r2SCAN meta-GGA run on rhombohedral Ni2Pt2Fe(11-20) [R3m], film 5.3 angstroms in thickness finished: work function = 4.69 eV
DFT-LDA run on rhombohedral AlAu6MgBa2(11-20) [R-3m], film 10.3 angstroms in thickness finished: work function = 4.19 eV
HSEsol run on ordered Hf0.75Ti0.25P, (11-20)-oriented slab, approx. thickness 7 Å, As instead of the outermost P finished: work function = 4.16 eV
r2SCAN meta-GGA run on hexagonal ZnSnTe2 [P63mc], ultrathin sheet, 3L (remark: doubtful) finished: work function = 5.86 eV
HSE06 hybrid DFT run on monoclinic WTa2Zr2C5(100) [C2/m], film 13.8 angstroms in thickness finished: work function = 4.23 eV
r2SCAN meta-GGA run on rhombohedral Co6Nb2Ta5(10-11) [R-3m], film 4.2 angstroms in thickness finished: work function = 4.20 eV
r2SCAN meta-GGA run on NiPt2Co, (100)-oriented slab, thickness ≈ 9 Å, indexed as {110} in the underlying tetragonal cell (remark: doubtful: the cell isn't fully relaxed) finished: work function = 5.10 eV
HSE06 hybrid DFT run on orthorhombic In4IrCa(001) [Pmma], film 22.3 angstroms in thickness finished: work function = 3.46 eV
HISS run on orthorhombic GaRh5Y6(001) [Immm], film 7.2 angstroms in thickness finished: work function = 3.52 eV
r2SCAN+SOC run on trigonal Sn2InPd2Au(11-20) [P-3m1], film 6.8 angstroms in thickness finished: work function = 4.48 eV
r2SCAN+SOC run on tetragonal Pt4CaGe2(001) [P42/mnm], film 9.8 angstroms in thickness finished: work function = 4.48 eV
vdW-DF3-opt2 run on SrCa2Zn3 [P4/mmm], (110) surface, 10.4 Å film finished: work function = 3.23 eV
HSE06 hybrid DFT run on rhombohedral Mo3Ti2(11-20) [R-3m], film 8.8 angstroms in thickness finished: work function = 4.72 eV
DFT (PBEsol) run on monoclinic NiPd3Fe2(100) [C2/m], film 7.9 angstroms in thickness finished: work function = 4.37 eV
DFT (PBEsol) run on SnCu2Cl6, neutral Cu vacancy defect (VCu) in a sheet, calculated in a cell of 36 atoms (remark: doubtful) finished: work function = 6.13 eV
DFT (PBEsol) run on orthorhombic In2Pt3Sb(010) [Cmcm], film 3.5 angstroms in thickness finished: work function = 4.29 eV
DFT (PBEsol) run on monoclinic FeBaN3(010) [C2/m], film 6.6 angstroms in thickness finished: work function = 2.81 eV
mBEEF run on tetragonal Pt2MnZr(100) [I4/mmm], film 12.0 angstroms in thickness finished: work function = 4.21 eV
HSE06 hybrid DFT run on monoclinic Au6RuHf2(100) [C2/m], film 12.0 angstroms in thickness finished: work function = 4.33 eV
DFT (PBEsol) run on orthorhombic NiPdCo4(110) [Amm2], film 5.4 angstroms in thickness finished: work function = 4.67 eV
HISS run on Sc3CoZn2 [P4/mmm], (110) surface, 4.5 Å film finished: work function = 3.81 eV
HSE06 hybrid DFT run on Cu3Sn [P63/mmc], (10-10) surface, 9.5 Å film (remark: doubtful: the k-mesh, or the interpolation on it, may be too coarse) finished: work function = 4.30 eV
DFT (PBEsol) run on Al3PdIr2Zr3, (10-10)-oriented slab, ~12 Å thick, indexed on the ordered crystal's axes, outermost Zr replaced by Ta finished: work function = 4.64 eV
r2SCAN+rVV10 run on tetragonal Sn2Mg2Ba(100) [P4/nmm], film 4.9 angstroms in thickness finished: work function = 3.22 eV